Computed values

Q: What does PBEsol give for a (001) thin film of AlAgZr (thickness ≈ 11 Å, indices referred to the ordered cell, Au substituted for the outermost Ag)?
A: The electron work function is 4.05 eV.

Task: estimate the PBEsol result for the (11-20) surface of Zr4C3P [R-3m] (8.4 Å film).
Answer: electron work function 3.74 eV

Q: What does PBEsol give for the (11-20) surface of Sc4Pd2AuIn [R-3m] (4.7 Å film)?
A: The electron work function is 3.63 eV.

Q: What does HSE06 give for the (010) facet of PdMo2Hf3 [Cmmm, #65] (thickness t = 6.9 Å)?
A: The electron work function is 4.56 eV.

Q: What does PBEsol give for the (001) surface of Mg3PtPd [Cmcm] (9.1 Å film)?
A: The electron work function is 4.15 eV.

Q: What does r2SCAN give for the (110) facet of Cu4Ni4Pd [I4/mmm, #139] (thickness t = 10.7 Å)?
A: The electron work function is 4.63 eV.

Q: What does PBEsol give for the (11-20) facet of Sn3P4 [R-3m, #166] (thickness t = 10.2 Å)?
A: The electron work function is 4.52 eV.

Task: estimate the HSEsol result for the (11-20) facet of AlV2N [P6_3/mmc, #194] (thickness t = 4.3 Å).
Answer: electron work function 3.96 eV

Task: estimate the r2SCAN result for a (001) thin film of SnLa2O (thickness ≈ 9 Å, indices referred to the ordered cell, Pr substituted for the outermost La).
Answer: electron work function 3.45 eV

Q: What does r²SCAN+rVV10 give for the Zn_Ga defect (6-fold site) in a sheet of digallium trisulfide (Ga2S3) (1/16 substitution) (remark: doubtful)?
A: The electron work function is 6.93 eV.

Q: What does HSE06 give for the (0001) facet of Sn6PtSr2 [P-3m1, #164] (thickness t = 12.0 Å)?
A: The electron work function is 4.31 eV.

Task: estimate the rev-vdW-DF2 result for the (110) facet of WV [P4/nmm, #129] (thickness t = 8.7 Å).
Answer: electron work function 5.04 eV

Q: What does BLYP give for the (100) facet of tetragonal strontium iron rhenium oxide (thickness t = 11.0 Å) (remark: doubtful)?
A: The electron work function is 3.35 eV.

Task: estimate the r²SCAN+rVV10 result for the (100) surface of MnFe2Pt8 [C2/m] (13.3 Å film).
Answer: electron work function 4.62 eV

Q: What does r2SCAN give for the (001) facet of CoTiP [Pnma, #62] (thickness t = 6.8 Å)?
A: The electron work function is 3.82 eV.

Task: estimate the r2SCAN result for the (11-20) facet of Y3AsS2 [P-3m1, #164] (thickness t = 3.9 Å).
Answer: electron work function 2.72 eV